| Compound | Symmetry | Functional | Remark | Formation energy per atom [eV atom⁻¹] |
|---|---|---|---|---|
| HfZrCdAg | P4mm | optB86b-vdW | - | -0.12 |
| CuZn2Al | I-4m2 | r2SCAN+SOC | - | -0.03 |
| Ba2AlGa3Te8 | P-42m | HSE06 | - | -0.98 |
| Pb3S2Se | P-3m1 | PBEsol | - | -0.55 |
| W3Fe | Cmmm | SevenNet-l3i5 (machine-learned potential) | doubtful: it relaxed to a cell whose proportions differ from the given one's by over 8% | 0.05 |
| SnSi2Ge3 | Imm2 | LDA | doubtful: it includes the strain energy of another functional's geometry | 0.04 |
| BaAgSi6 | P4/mmm | PET-OMat-S (machine-learned potential) | - | 0.09 |
| Al2GeO5 | Cmcm | MACE-MPA-0 (machine-learned potential) | - | -2.64 |